Computed values

ordered ScTe0.5S0.5(01-15) surface [R3m], top layer Sc2S, then Te | DFT (r2SCAN) | workfunction 2.81 eV
Ba2SrPt [Pnna], (011) surface, ending in Sr over Ba | DFT (r2SCAN) | workfunction 2.45 eV
NiAs-type CrSb [P63/mmc], (10-11) surface, ending in half a plane of Cr over Sb | DFT (r2SCAN) | workfunction 4.14 eV
ordered Sc1.5Al0.5N(10-10) surface [P6_3/mmc], top layer 0.5 Al (out of ScAl), then Sc (out of ScN), N (out of ScN), ScAl0.5 (out of ScAl) and ScN | DFT (r2SCAN) | workfunction 3.09 eV